Calculated properties

* trigonal BaSi2 (P-3m1), Sr substituting for Ba, 1 in 9: DFT-PBEsol substitutional energy 0.1 eV
* trigonal In$_{2}$AlAsSb$_{2}$ (No. 156), substitutional Mg impurity at the In site (next to 1 As and 3 Sb), under +2% of biaxial strain in the (0001) plane (on the ordered crystal's own axes), 1 in 8: PET-OMat-S (machine-learned potential) substitutional energy 0.1 eV